Simulation summary

When Pt3W2 in #139 (in the V2Pt3 lattice) is calculated with r2SCAN, the computed band gap is 0.00 eV. When Sn2TeO5 in #114 is calculated with MS-B86bl (remark: doubtful: it includes the strain energy of another functional's geometry), the energy of formation is -0.90 eV/atom. When Ga3Al3Mg2Fe in #189 is calculated with PBEsol, the density is 4.282 g/cm³, the mean distance to the nearest neighbour is 2.597 Å, the lattice constant a is 7.539 Å, the lattice constant c is 3.109 Å and the mean distance from the Mg site to its 9 nearest neighbours is 2.904 Å. We ran PET-OMAD-S (machine-learned potential) on CoPSe in #198 and found that its shear modulus (Hill average) is 108.3 GPa, its Young's modulus (Hill average) is 260.6 GPa, its elastic constant C11 is 325.2 GPa, its elastic constant C12 is 56.63 GPa, its elastic constant C44 is 93.75 GPa and its Poisson's ratio (Hill average) is 0.203.